Calculated properties

C21H16Cl2O (P-1) was studied in r²SCAN+rVV10, where its nearest-neighbour C–H distance equals 1.08 angstrom, its nearest-neighbour C–O distance equals 1.24 angstrom, its NN C–C separation equals 1.36 angstrom and its nearest-neighbour C–Cl distance equals 1.73 angstrom.
HfBi (P2_13) was studied in r²SCAN, where its reflectivity for light of wavelength 450 nm equals 49 %, its reflectivity for light of wavelength 550 nm equals 48 %, its reflectivity for light of wavelength 633 nm equals 48 % and its reflectivity for light of wavelength 650 nm equals 48 %.
Within r²SCAN, WRh2Ir (Amm2) is found to have a bandgap calculated with spin–orbit coupling (SOC) of 0.00 eV.
NpCoGe2 (Cmcm) was studied in r²SCAN, where its DOS at the Fermi level equals 0.57 per eV per atom.